Compound, Space group, System, Method, Remark, Result
amorphous indium zinc oxide with an atomic In:Zn ratio of 1:1, -, "O atom (bonded to 2 In and 2 Zn; 2.92 Å from the defect) at interstitial H (charge -1; as a hydroxyl; nearest metals Zn at 2.4 Å, Zn at 2.5 Å, Zn at 2.6 Å, Zn at 2.8 Å and In at 3.3 Å)", HSE06 on r2SCAN geometries, "such values missed their lab check; a learned potential made the glass; it may ionize in a larger cell; metals trap two of the electrons, and in HSE06 such forms are almost never as stable as charge +1", ¹⁷O NMR quadrupolar coupling parameter C_Q 2.87 MHz
"initially clean NiSi(010) (Pnma setting, b the shortest axis) after adsorption of 7.1 O/nm²", -, "reaction H2O(g) → O(surface) + H2(g), A = 1.13 nm² per surface cell", RPBE//r2SCAN+rVV10, "not checked against measurements; a rebuilt layer, which a real surface needn't reach; the starting surface has a lower form", average ΔE of reaction over the coverage range from zero to the present coverage -0.96 eV
fluorinated m-HfO₂(1̄11) slab with F coverage of 18.3 nm⁻², -, "one impact of a neutral 25 eV Kr atom, incidence along the surface normal, impact parameter 1.14 Å with respect to F at height 1.0 Å and 1.30 Å with respect to Hf at depth 0.5 Å, surface temperature 0 K, depth counted downward from the top host atom", r2SCAN molecular dynamics, "the total energy wasn't well conserved; one trajectory, not a mean", E_kin of the slab at 1.3 fs 0.00 eV; E_kin of the slab at 9.8 fs 0.00 eV; E_kin of the slab at 18.4 fs 0.07 eV; E_kin of the slab at 27.1 fs 1.49 eV; E_kin of the slab at 38.7 fs 3.70 eV; E_kin of the slab at 52.8 fs 7.89 eV
"HBr adsorbed on bare tetragonal SrTiO3(001), SrO-ended", -, "coverage 0.83 per nm², intact", r2SCAN+rVV10, "not checked against measurements; the real surface's reconstruction is left out; at best metastable, as a reacted form is lower in r2SCAN+rVV10", E_ads (negative for stable adsorption) -0.43 eV
"TaN(100) (cubic, clean, distorted)", -, "surface Ta atom (bonded to 5 N, and to Ga of the adsorbate; 0.7 Å below the adsorbate-free surface's top heavy atom) beside reacted GaCl3 (split into Cl2Ga (on Ta) and Cl (on Ta)), 0.65 nm⁻² coverage", RPBE ΔSCF on r2SCAN+rVV10 geometries, "its lab check passed, but had no case like this; the thin slab distorts; the surface is metastable, as it has a lower form; the slab is probably too thin, so it may be 0.4 eV off; other products may be lower", Ta 4f7/2 chemical shift referenced to the substrate's own Ta 4f7/2 line -0.38 eV
CH₃CH₂I* → CH₂CH₂I* + H* on Ru(0001) precovered with 4.9 C₂H₅/nm², -, lateral cell area: 1.02 nm², RPBE//rev-vdW-DF2, "an adsorbed state may be short-lived; the layer has a lower arrangement that the search missed; the barrier may be too high, as the path starts above the reactants' lowest state; the search may have missed a lower arrangement of the layer", reverse activation barrier from the separately adsorbed products 0.48 eV
HfZrO₄, No. 7, "La_{Zr}-La_{Zr} complex, polar orthorhombic phase, Hf and Zr in alternate (001) planes, charge -1, spin 1/2, about C1 symmetry, nucleus: Hf with 7 O at 1.98 to 2.30 Å, 3.97 Å from the atom with the most spin", r2SCAN on HSE06 geometries, this charge is never the stable one, net unpaired spin inside the atomic Voronoi polyhedron 0.006 electrons
InGaZnO₄, No. 10, "N_{O}-Zn_{Ga} complex, cations ordered, O site, first shell of 2 Ga + 2 Zn with mean distance 1.99 Å, m_tot = 2 μB at q = 0 and 1 μB at q = -1, metastable (not lowest-energy) state at q = -1", HISS, one charge is never the lowest (negative U); the pair isn't bound at some charges; this method missed its lab check, charge-state transition level (1−/0) referenced to the VBM 1.76 eV; charge-state transition level (1−/0) under the CBM 2.28 eV